r2SCAN predicts that V_O–Se complex near the a-Al2O3/a-InGaZnO4 interface (0.2 Å into the amorphous InGaZnO4 from interface 1) (remark: one site in one model; one charge is only metastable; the glass itself may hold the carrier; the passivant doesn't stay bonded at the defect; includes a wider rearrangement of the stack; an unsure charge correction; its depth differs with its charge; the same calculation in HSE06 missed its lab check) has a Fermi level above the amorphous InGaZnO4 VBM at which charge states +4 and +3 have equal formation energy of 2.26 eV.